CdBi$_{2}$ (C2/m); r2SCAN+rVV10; DOS at E$_{F}$ with SOC: 0.61 per eV per atom
Sr3Pd2Sn7 (Cmmm); r²SCAN; DOS at E$_{F}$ with SOC: 0.44 per eV per atom